DFT results

Calculations on Li4HgAs2 [R-3m] with r2SCAN with spin–orbit coupling yield an energy separation of the spin-split valence bands of 0.00 meV, an α (VB spin splitting) of 0.00 eV Å, a spin-orbit-induced spin splitting in the conduction band of 0.00 meV and a SOC-induced spin-splitting parameter α (conduction band) of 0.00 eV Å.
With r2SCAN with spin–orbit coupling, we obtain for K3AtBr2 [P-3m1] an energy separation of the spin-split valence bands of 0.00 meV, an α (VB spin splitting) of 0.00 eV Å, a spin-orbit-induced spin splitting in the conduction band of 0.00 meV and a SOC-induced spin-splitting parameter α (conduction band) of 0.00 eV Å.
With r2SCAN with spin–orbit coupling, we obtain for fluorite-type SrCl2 [Fm-3m] an energy separation of the spin-split valence bands of 0.00 meV, an α (VB spin splitting) of 0.00 eV Å, a spin-orbit-induced spin splitting in the conduction band of 0.00 meV and a SOC-induced spin-splitting parameter α (conduction band) of 0.00 eV Å.
Calculations on CaMgSi2O6 (calcium magnesium disilicate) [C2/c] with r2SCAN with spin–orbit coupling yield an energy separation of the spin-split valence bands of 0.00 meV, an α (VB spin splitting) of 0.00 eV Å, a spin-orbit-induced spin splitting in the conduction band of 0.00 meV and a SOC-induced spin-splitting parameter α (conduction band) of 0.00 eV Å.
With r2SCAN with spin–orbit coupling, we obtain for LiMoS2 [P-1] an energy separation of the spin-split valence bands of 0.00 meV, an α (VB spin splitting) of 0.00 eV Å, a spin-orbit-induced spin splitting in the conduction band of 0.00 meV and a SOC-induced spin-splitting parameter α (conduction band) of 0.00 eV Å.
Calculations on Zr(HPO4)2 [I41cd] with r2SCAN with spin–orbit coupling yield an energy separation of the spin-split valence bands of 0.00 meV and a spin-orbit-induced spin splitting in the conduction band of 0.00 meV.
With r2SCAN with spin–orbit coupling, we obtain for Cs2SrCeSe4 [P2/m] an energy separation of the spin-split valence bands of 0.00 meV, an α (VB spin splitting) of 0.00 eV Å, a spin-orbit-induced spin splitting in the conduction band of 0.00 meV and a SOC-induced spin-splitting parameter α (conduction band) of 0.00 eV Å.
With r2SCAN with spin–orbit coupling, we obtain for ABW-type CsAlSiO4 an energy separation of the spin-split valence bands of 0.00 meV and a spin-orbit-induced spin splitting in the conduction band of 0.00 meV.
Calculations on CaPbBi2O6 [R3] with r2SCAN with spin–orbit coupling yield an energy separation of the spin-split valence bands of 16 meV and a spin-orbit-induced spin splitting in the conduction band of 150 meV.
Calculations on NaCd2ScF8 [Cmmm] with r2SCAN with spin–orbit coupling yield an energy separation of the spin-split valence bands of 0.00 meV, an α (VB spin splitting) of 0.00 eV Å, a spin-orbit-induced spin splitting in the conduction band of 0.00 meV and a SOC-induced spin-splitting parameter α (conduction band) of 0.00 eV Å.
With r2SCAN with spin–orbit coupling, we obtain for perovskite calcium zirconium sulfide [Pnma] an energy separation of the spin-split valence bands of 0.00 meV, an α (VB spin splitting) of 0.00 eV Å, a spin-orbit-induced spin splitting in the conduction band of 0.00 meV and a SOC-induced spin-splitting parameter α (conduction band) of 0.00 eV Å.
Calculations on C4H6O6Zn [P21/c] with r2SCAN with spin–orbit coupling yield an energy separation of the spin-split valence bands of 0.00 meV, an α (VB spin splitting) of 0.00 eV Å, a spin-orbit-induced spin splitting in the conduction band of 0.00 meV and a SOC-induced spin-splitting parameter α (conduction band) of 0.00 eV Å.